DFT results

[RPBE on rescaled r2SCAN geometries] TiSi2 (space group Fddd), free-standing 0.41 nm thick (010) film, with a the shortest axis and c the longest, 6 atomic layers, both faces Si-terminated and cut 0.72 Å above the next Ti layer, 300 K, current along [100] (remark: not checked against measurements; partly reconstructed from the ideal cut; very sensitive to the Fermi level): ballistic electrical conductance per unit width with a rigid -0.2 eV shift of the Fermi level = 1.51 G₀/nm, ballistic electrical conductance per unit width with a rigid -0.1 eV shift of the Fermi level = 1.34 G₀/nm, ballistic electrical conductance per unit width with a rigid +0.1 eV shift of the Fermi level = 2.15 G₀/nm, ballistic electrical conductance per unit width with a rigid +0.2 eV shift of the Fermi level = 2.93 G₀/nm
[r²SCAN] O vacancy with added 2 H near the interface of SiO2 on the polar faces of 4H-SiC, in a-SiO2 0.9 Å from interface 1, the Si-face 4H-SiC(0001)/a-SiO2 interface (remark: one site in one model; one charge is only metastable; the same calculation in HSE06 missed its lab check): thermodynamic transition level ε(+1/0) relative to the 4H-SiC valence band maximum = -0.68 eV
[ωB97M-V//ωB97X-D3(BJ)] MoO2Br2 + H2 → Mo(OH)2Br2 (addition, gas phase) (remark: not checked against measurements): molar reaction enthalpy Δ_rH at T = 298 K = -16.2 kJ/mol, reaction Gibbs energy Δ_rG at 100 °C and 1 bar = 17.2 kJ/mol, reaction Gibbs energy Δ_rG at 200 °C and 1 bar = 26.6 kJ/mol, reaction Gibbs energy Δ_rG at 300 °C and 1 bar = 36.0 kJ/mol, reaction Gibbs energy Δ_rG at 400 °C and 1 bar = 45.5 kJ/mol
[r2SCAN+rVV10] 2-atom Ti cluster on CH3-terminated Si(111), with one CH3 per top-layer Si atom (remark: this method missed its lab check; reactions weren't searched for, so a lower one may exist): energy of the surface-bond-breaking configuration relative to the lowest-energy intact configuration = -1.89 eV
[scalar-relativistic r2SCAN] isolated Rb⁰–Ta⁰ atom pair, lowest-lying state found, unrestricted orbitals: total spin squared ⟨S²⟩ at an interatomic distance of 0.8 Å = 2.01, total spin squared ⟨S²⟩ at an interatomic distance of 0.9 Å = 2.01, total spin squared ⟨S²⟩ at an interatomic distance of 1 Å = 2.01, total spin squared ⟨S²⟩ at an interatomic distance of 1.1 Å = 0.00, total spin squared ⟨S²⟩ at an interatomic distance of 1.2 Å = 0.00, total spin squared ⟨S²⟩ at an interatomic distance of 1.3 Å = 6.02
[r2SCAN+rVV10] clean (110) surface of AlAs, neutral Zn atom on Al's site, in-plane supercell area 1.36 nm² (remark: this method missed its lab check; may include the trapping of the dopant's carrier): segregation energy from the 6th layer to the outermost layer, negative when segregation is favoured = -0.59 eV, ΔE_seg(L6→L2), negative for favourable segregation = -0.09 eV, energy change on moving the atom from the sixth layer to the third layer = -0.05 eV, fourth-layer segregation energy, referenced to the sixth layer, negative if favourable = -0.01 eV
[r2SCAN on r2SCAN+rVV10 geometries] clean Si-Co-Si trilayer-terminated CoSi2(111), Cl atom (bonded to Si and Co of the surface) of reacted SiH2Cl2 (split into ClH2Si (on Co and Si) and Cl (on Co and Si)), 0.91 nm⁻² coverage (remark: other products may be lower): ground-state Bader charge of Cl = -0.66 e, q_Bader(Cl) with the core hole (hole charge included) = -0.09 e, extra electrons in the adsorbate's Bader volumes with the core hole relative to the ground state (overestimate of charge transfer) = 0.48
[CCSD(T)//ωB97X-D3(BJ)] gas-phase dissociative ionization e⁻ + IrMeF2 → IrF2 + CH3⁺ + 2 e⁻ (remark: not checked against measurements): thermochemical threshold at 0 K = 12.35 eV
[ωB97M-V//ωB97X-D3(BJ)] gas-phase dissociative electron attachment e⁻ + AlMe3(NMe3) → AlMe2(NMe3)⁻ + CH3 (remark: not checked against measurements): thermochemical threshold at 0 K = 3.62 eV
[HSE] N_O defect in a-In-Ga-O (In/Ga = 1/5), at an O site with original Ga–O bond lengths of 1.85, 1.90 and 1.91 Å, E_F at the CBM, referenced to ½N2 and ½O2 (remark: a learned potential made the glass; not checked against measurements, and a related check on crystals missed; a single hole may be bound too weakly; one site in one model): energy required to form the defect in charge state 0 = 4.42 eV
[HSE06 on r2SCAN geometries] amorphous In-Ga-Zn-O (In:Ga:Zn = 3:2:1), O atom (neighbours Ga at 1.92 Å (which has 3 O), In at 2.16 Å (5 O), Zn at 2.19 Å (5 O), In at 2.32 Å (6 O); 3.04 Å from the defect) at an O vacancy holding one H (charge 0; as H on metal; the missing O was bonded to 2 In, 1 Ga and 1 Zn; nearest metals Ga at 1.9 Å, In at 2.4 Å, Zn at 2.5 Å, In at 2.6 Å and In at 3.6 Å) (remark: a learned potential made the glass; it may ionize in a larger cell; this form is never the stable one in HSE06): site-projected s spin magnetisation (PAW sphere) = 0.004 electrons, l = 1 projected spin population in the atom's PAW augmentation sphere = 0.034 electrons
[r²SCAN] amorphous In-Ga-Zn oxide (In:Ga:Zn = 2:2:1), Zn atom (bonded to 4 O at 1.99 to 2.10 Å), defect-free, quenched sample 5 (remark: such values missed their lab check; a learned potential made the glass): nuclear quadrupole coupling constant C_Q of ⁶⁷Zn = -14.6 MHz, asymmetry parameter of the nuclear quadrupole interaction = 0.58
[PBEsol at r2SCAN's lattice] monoclinic HfO2 (space group P21/c), C on O's site next to N on O's site, charge +1, at a 3-fold site of O, C1 symmetry, local vibrational mode: the only one, mainly a stretch of N-C (remark: its lab check passed, but had no case like this): harmonic frequency ω = 1460 cm-1
[HSE] GeSi3 (space group P-4m2), Br substitutional on Ge (Br_Ge), ordered structure, atoms exchanged with the bulk elements (remark: not checked against measurements): formation energy with the Fermi level at midgap = 3.09 eV, lowest-formation-energy charge state at midgap = 1 e, formation energy in the +2 charge state with the Fermi level at the valence band maximum = 2.39 eV, formation energy in the +1 charge state with the Fermi level at the valence band maximum = 2.63 eV, formation energy in the 0 charge state with the Fermi level at the valence band maximum = 3.37 eV
[GGA-PBEsol] bixbyite In2O3(111) hydroxylated to 3.4 bridging OH groups per nm², band of the O-H stretch of OH bonded to three In (one mode per cell) at the reacting site after the step O-H* + MoO2Cl2 → O-MoO2Cl* + HCl, 1.8 nm² per periodic cell (remark: not checked against measurements; noisy force constants; the product may have lower forms; rough, from few k-points): infrared band strength per cell, summed over the two in-plane axes = 13 km/mol
[harmonic transition-state theory on r2SCAN+rVV10//rev-vdW-DF2] the reaction Zn(C2H5)* + IrCl3* → Zn(C2H5)Cl* + IrCl2* on Ir(111) (remark: the same calculation in rev-vdW-DF2 missed its lab check on barriers): log10 of the site-normalized forward rate constant in s⁻¹ at unit coverages, 200 °C = 5.4, log10 of the site-normalized forward rate constant in s⁻¹ at unit coverages, 300 °C = 6.7, log10 of the site-normalized forward rate constant in s⁻¹ at unit coverages, 400 °C = 7.6
[ωB97M-V//ωB97X-D3(BJ)] the gas-phase dissociation CF3CF2CH3⁺ → CH3CF2 + CF3⁺, parent molecule: 1,1,1,2,2-pentafluoropropane (remark: not checked against measurements): dissociation energy D_0 = 1.67 eV
[r2SCAN-D4//ωB97X-D3(BJ)] gaseous TaOBr, name: bromooxotantalum (remark: not checked against measurements): VDE of the anion = 1.88 eV
[LAK on r2SCAN geometries] amorphous InGaZnO4 (a-InGaZnO4), Zn atom (with a share of the trapped electrons; neighbours O at 1.97, 2.04 and 2.05 Å; nearest metal Ga at 2.50 Å; 4.31 Å from the defect) at interstitial H (charge -1; as a hydroxyl; nearest metals Ga at 2.2 Å, Zn at 2.3 Å, Ga at 2.7 Å, Ga at 2.7 Å and In at 3.0 Å) (remark: such values missed their lab check; a learned potential made the glass; metals trap two of the electrons, and in HSE06 such forms are almost never as stable as charge +1): nuclear quadrupole coupling constant C_Q of ⁶⁷Zn = -19.2 MHz, asymmetry parameter of the nuclear quadrupole interaction = 0.42
[ωB97M(2)//PBE0-D3(BJ)] gaseous Ni(mmp)2, mmp: 1-methoxy-2-methyl-2-propoxo: energy of the broken-symmetry singlet relative to the triplet = 2.6 kJ/mol
[r2SCAN+rVV10] a-Si3N4 with 4.3 NH2/nm² and 4.3 NH/nm², reaction Ru(dmbd)(CO)3 → RuC9H10O3(NH2)* (in which the surface's Si-N bond parts, with what it took from the surface in brackets; Ru(dmbd)(CO)3 = tricarbonyl(2,3-dimethylbutadiene)ruthenium) at a full inhibitor layer of acetylacetone (enol) (bound by Hacac + NH2* → C5H7O2* + NH3; 3.4 per nm²), less one molecule per cell,, in-plane cell area 1.16 nm² (remark: one patch of a glass that a learned potential made; the slab has a lower form): reacting O–Si bond distance at the saddle point = 1.74 angstrom, reacting C–N bond distance at the saddle point = 1.32 angstrom, reacting Si–N bond distance at the saddle point = 2.41 angstrom
[r²SCAN] molybdenum (space group Im-3m), Br bound to a monovacancy, nearest neighbors of Br: 14 Mo (remark: rough, from a coarse k-mesh): relaxation volume = 1.0 Å³
[r2SCAN+rVV10//rev-vdW-DF2] conversion of HI* + O* to OH* + I* over PtSi(011) with Si termination (b the shortest axis, c the longest) (remark: the same calculation in rev-vdW-DF2 missed its lab check; the surface itself rearranges; the top lies below the separated reactants or products): activation energy relative to the separately adsorbed reactants = -0.02 eV
[transition-state theory on rev-vdW-DF2//r2SCAN+rVV10] methylated amorphous SiO2 (a model of SiOCH), with 2.8 Si-CH3 and 1.4 OH per nm², reaction [C4H10O3P]* + Ru(chd)(CO)3 → [C4H10O3P]Ru(chd)(CO)2* + CO (Ru(chd)(CO)3 = tricarbonyl(1,3-cyclohexadiene)ruthenium) at a full inhibitor layer of butylphosphonic acid (bound by BuPO3H2 + OH* → PC4H10O3* + H2O; 0.7 per nm²), 1.45 nm² cell, gas at 10 Pa (remark: not checked against measurements; an unconfirmed saddle; one patch of a glass that a learned potential made; the slab may have a lower form; with estimated vibrations): common logarithm of the net per-site reaction rate in s⁻¹ at 150 °C, competition from other reactions ignored = -25.6, common logarithm of the net per-site reaction rate in s⁻¹ at 250 °C, competition from other reactions ignored = -21.2, common logarithm of the net per-site reaction rate in s⁻¹ at 350 °C, competition from other reactions ignored = -18.2
[PBEsol on r2SCAN geometries] TiAlN2 (space group I4_1/amd), vacancy-mediated Mn diffusion, atomically ordered alloy, impurity substituting for nitrogen and paired with a vacant nitrogen site (remark: the same calculation in r2SCAN missed its lab check; a lower path may be missing; diffusion in real samples may be far faster): activation energy for diffusion including the vacancy formation energy relative to N2 = 6.17 eV
[r2SCAN+rVV10//rev-vdW-DF2] adlayer of NiCp on Si-terminated NiSi2(111), slab cell with a surface area of 1.54 nm² (remark: not checked against measurements; at best metastable in rev-vdW-DF2): mean reaction energy per adsorbate for forming the adlayer from Ni(s), CH4(g) and H2(g), at 3.3 nm⁻² = 5.65 eV, mean reaction energy per adsorbate for forming the adlayer from Ni(s), CH4(g) and H2(g), at 5.9 nm⁻² = 6.80 eV
[harmonic transition-state theory on rev-vdW-DF2] elementary step (CH3)3CNH2* → (CH3)3CNH* + H* on β-Mo2N(001) (Mo/N termination) (remark: this method missed its lab check on barriers): log10 of the forward rate constant in s⁻¹ at 200 °C = 3.9, log10 of the forward rate constant in s⁻¹ at 300 °C = 5.4, log10 of the forward rate constant in s⁻¹ at 400 °C = 6.5, log10 of the site-normalized backward rate constant in s⁻¹ at unit coverages, 300 °C = 2.3, base-10 logarithm of the reactive sticking coefficient at 300 °C = 0.0
[one-shot HSE06 on r2SCAN+rVV10 orbitals and geometries] a free-standing (001) film of 6 cation layers cut from polar orthorhombic (Pca21) ZrO2, polar axis c, with 4 H2O taken up on each face and 1 × (H⁺ taken off on the positive face and H⁺ added on the negative face) per 27 Å² cell (remark: not checked against measurements; some molecules are loosely bound and turn easily; sensitive to the arrangement of H; the k-mesh can miss a band edge): χ (bulk CBM, P⁺ surface) = 1.69 eV, electron affinity from the bulk CBM at the negative polar surface = 1.91 eV
[r2SCAN+rVV10] AlCl3(ads) on bare α-phase Al2O3(0001), non-dissociative adsorption, θ = 0.73 nm⁻² (remark: not checked against measurements; counts from the monomer, though the vapour can be largely dimers): electronic adsorption energy ΔE_ads, exothermic negative = -5.70 eV
[ωB97M-V/SMD//B3LYP-D4] aqueous cleavage of the Si-Si bond of Si(OSiH3)3-SiH3 (a cluster model of silicon under its native oxide) by water, associative pathway in pure water, 3 extra explicit H2O (remark: this method missed its lab check): Δ‡G at 25 °C (greatest increase from the reactants or any preceding local minimum) = 114.3 kJ/mol, lg(k/s⁻¹) per bond from Eyring theory in pure H2O at 25 °C = -7.2
[RPBE] dihafnium silicide (space group I4/mcm), Si vacancy (V_Si) (remark: the same calculation in r2SCAN missed its lab check on diffusion in compounds; a lower path may exist): E_m in the basal plane = 5.91 eV, activation enthalpy of diffusion perpendicular to c, ΔH_f + ΔH_m, at stoichiometry and 300 °C = 8.36 eV
[r2SCAN-D4//ωB97X-D3(BJ)] gas-phase dissociative ionization e⁻ + InMe2(CH2Ph) → InMe(CH2Ph) + CH3⁺ + 2 e⁻ (remark: not checked against measurements): thermochemical threshold at 0 K = 12.49 eV